Simulation summary

At the r2SCAN+rVV10 level, octafluorocyclobutane adsorbed on aminated monoclinic HfO2(001), with 3.8 bridging NH2 and 3.8 bridging OH per nm² (coverage 0.95 per nm², intact) (remark: the surface is metastable, as it has a lower form) shows a Bader net charge on the adsorbed molecule or its fragments of -0.04 e and an E_vac(after adsorption) − E_vac(before adsorption) of -0.11 eV.